## orthorhombic titanium rhenium silicide (Ti2ReSi) (Ama2, No. 40), (113) face
PBEsol results
surface energy: 2.44 J/m2

## cubic potassium barium tantalum oxide (KBa3Ta4O12) (Im-3m, No. 229), (411) face
r2SCAN results
surface energy: 1.33 J/m2

## rhombohedral aluminum rhodium oxide (AlRhO3) (R3m, No. 160), (11-20) face
r2SCAN results
surface energy: 2.27 J/m2

## Mg2Cd8Sb3As17 (C2), (11-2) surface
r2SCAN+rVV10 results
remark: may be polar
surface energy: 0.68 J/m2